compound	case	theory	remark	Maxwell-averaged electron ionisation rate coefficient ⟨σv⟩ at Te = 2 eV [m³/s]	Maxwell-averaged electron ionisation rate coefficient ⟨σv⟩ at Te = 3 eV [m³/s]	Maxwell-averaged electron ionisation rate coefficient ⟨σv⟩ at Te = 5 eV [m³/s]	Maxwell-averaged electron ionisation rate coefficient ⟨σv⟩ at Te = 10 eV [m³/s]
gaseous HfCp2(NH2)	name: amidobis(cyclopentadienyl)hafnium	binary-encounter-Bethe (BEB) theory on Hartree-Fock orbitals with an ωB97M-V threshold	not checked against measurements; Hartree-Fock's electronic state may differ from DFT's	2.9e-15	1.3e-14	5.6e-14	2.3e-13
gaseous MoO2Cl(OH)	name: chloro(hydroxo)dioxomolybdenum	binary-encounter-Bethe (BEB) theory on Hartree-Fock orbitals with an ωB97M-V threshold	not checked against measurements; Hartree-Fock's electronic state may differ from DFT's	9.9e-17	1.1e-15	9.3e-15	5.9e-14
gaseous AlMe(OMe)2	name: dimethoxo(methyl)aluminium	binary-encounter-Bethe (BEB) theory on Hartree-Fock orbitals with an ωB97M-V threshold	not checked against measurements	2.6e-16	2.3e-15	1.6e-14	9.1e-14
gaseous PbS2	name: lead disulfide	binary-encounter-Bethe (BEB) theory on Hartree-Fock orbitals with an ωB97M-V threshold	not checked against measurements; too low, as an outer core shell is left out	6.2e-16	4.4e-15	2.4e-14	1e-13
gaseous GaH2Et	name: ethyldihydridogallium	binary-encounter-Bethe (BEB) theory on Hartree-Fock orbitals with an ωB97M-V threshold	not checked against measurements	2.3e-16	1.9e-15	1.3e-14	6.7e-14
gaseous SiMe3	name: trimethylsilyl radical	binary-encounter-Bethe (BEB) theory on Hartree-Fock orbitals with an ωB97M-V threshold	not checked against measurements	7e-16	3.8e-15	2e-14	9.3e-14
gaseous SeI	name: selenium monoiodide	binary-encounter-Bethe (BEB) theory on Hartree-Fock orbitals with an ωB97M-V threshold	not checked against measurements	5.2e-16	3.6e-15	2e-14	8.5e-14
gaseous WH4	name: tungsten tetrahydride	binary-encounter-Bethe (BEB) theory on Hartree-Fock orbitals with an ωB97M-V threshold	not checked against measurements; Hartree-Fock's electronic state may differ from DFT's	2.8e-16	2.1e-15	1.3e-14	6e-14